- Al2Si2O7 [C2/m, No. 12]: PBEsol lowest zone-centre optic mode frequency (negative when imaginary) 41.62 cm^-1, ε∞ (isotropic average) 3.073, directionally averaged long-wavelength refractive index 1.753; vs observed: Al2Si2O7 (high-pressure phase): refractive index 1.757 (at 589 nm, mean index, synthesised above about 100 kbar, possible OH content)
- SnGe2SiO8 [Cmmm, No. 65]: r2SCAN lowest zone-centre optic mode frequency (negative when imaginary) 163.4 cm^-1, mean phonon thermal conductivity κph at a temperature of 300 K 23.02 W/mK, mean phonon thermal conductivity κph at 300 K, excluding phonon-isotope scattering 23.82 W/mK
- Mo3ReV4 [Fmmm, No. 69]: HSE06 lowest zone-centre optic mode frequency (negative when imaginary) 163.1 cm^-1
- Sn2Sr4TeSe5 [C2/m, No. 12], keeping the Ca4Sn2TeSe5 lattice: PBEsol lowest zone-centre optic mode frequency (negative when imaginary) 60.97 cm^-1
- SnO2 [Ibam], at 6 GPa: r2SCAN+D3(BJ) lowest zone-centre optic mode frequency (negative when imaginary) 94.44 cm^-1
- 8H-SiC, uniaxial [1-100] strain of -3%: PBEsol lowest zone-centre optic mode frequency (negative when imaginary) 106.7 cm^-1, ε∞ (isotropic average) 7.136, directionally averaged long-wavelength refractive index 2.671; vs observed: unstrained SiC (phase not stated): refractive index 2.57 (at 2000 nm, 298 K); unstrained SiC (zincblende, F-43m): electronic permittivity 6.48
- AuKC2 [P42/mmc, No. 131]: HSE06 lowest zone-centre optic mode frequency (negative when imaginary) 23.82 cm^-1
- YAuAgMg [F-43m]: HSE06 lowest zone-centre optic mode frequency (negative when imaginary) 61.74 cm^-1
- SnGe3Si6 [Imm2, No. 44]: PBEsol lowest zone-centre optic mode frequency (negative when imaginary) 50.82 cm^-1
- HfZr3V4Ge4 [I4mm]: PET-MAD-S 1.6 (machine-learned potential) lowest zone-centre optic mode frequency (negative when imaginary) 89.47 cm^-1
- KAuSe [Cmcm]: HSE06 lowest zone-centre optic mode frequency (negative when imaginary) 18.64 cm^-1
- AlIn4PAs4 [Imm2, No. 44], uniaxial [100] strain of +2%: PET-OMAD-S (machine-learned potential) lowest zone-centre optic mode frequency (negative when imaginary) 44.10 cm^-1
- Ta4Ti2C3 [P31m]: SevenNet-l3i5 (machine-learned potential) lowest zone-centre optic mode frequency (negative when imaginary) 126.7 cm^-1
- WRu2Ga [P4/mmm]: PET-OMat-S (machine-learned potential) lowest zone-centre optic mode frequency (negative when imaginary) 147.2 cm^-1
- Sn4Si3C [P3m1, No. 156], biaxially strained by +0.75% in the (0001) plane: HSE06 lowest zone-centre optic mode frequency (negative when imaginary) 48.27 cm^-1
- Mo3Co3Al2 [R32], at 4 GPa: PBEsol lowest zone-centre optic mode frequency (negative when imaginary) 77.85 cm^-1
- La2AgCd3 [P-6m2], at 1.5 GPa: r2SCAN lowest zone-centre optic mode frequency (negative when imaginary) 55.17 cm^-1
- Al3Ag4 [Immm, No. 71]: EAM (force field) (remark: doubtful: it relaxed to a cell whose proportions differ from the given one's by over 8%) lowest zone-centre optic mode frequency (negative when imaginary) 38.58 cm^-1
- MoZrN [P4/nmm, No. 129]: MACE-MPA-0 (machine-learned potential) lowest zone-centre optic mode frequency (negative when imaginary) 121.8 cm^-1
- PdLa2Si3 [Pmm2, No. 25]: r2SCAN lowest zone-centre optic mode frequency (negative when imaginary) 87.00 cm^-1
- Nb2O5 [C2/m, No. 12]: r2SCAN (remark: doubtful: a label or description may not fit the structure that was computed) lowest zone-centre optic mode frequency (negative when imaginary) 85.20 cm^-1
- BiAgSr [I41md, No. 109], P = 4 GPa: r2SCAN lowest zone-centre optic mode frequency (negative when imaginary) 20.56 cm^-1
- NiVBaP2 [I-4m2, No. 119], biaxially strained by +1.6% in the (110) plane: SevenNet-0 (machine-learned potential) lowest zone-centre optic mode frequency (negative when imaginary) 74.48 cm^-1
- Li3Cu [Pmm2]: PBEsol lowest zone-centre optic mode frequency (negative when imaginary) 62.42 cm^-1